Calculated properties

Calculations on Mn2AlO4 (Imma) with GGA-PBE (remark: without LO-TO splitting) yield a top optical phonon of 675 cm-1.

With HSE03, we obtain for Ba3WO6 (tribarium tungstate) (R-3) a computed smallest direct gap of 4.078 eV.

With GGA-PBE, we obtain for Pb3HfTi2O9 (P4mm) an energy of formation of -2.40 eV/atom.

In the lab, CsI (Pm-3m) shows a band gap of 6.3 eV (B2 (CsCl-type)). Calculations on CsCl-type cesium iodide (Pm-3m) with GW (G0W0@PBEsol) yield a computed smallest direct gap of 5.735 eV.